DFT results

orthorhombic Al2 As6 Ga1 In3 in C222
functional: HSE06
calculated band gap: 1.20 eV

orthorhombic Co3 Pd1 Pt2 in Amm2
functional: r2SCAN
calculated band gap: 0.00 eV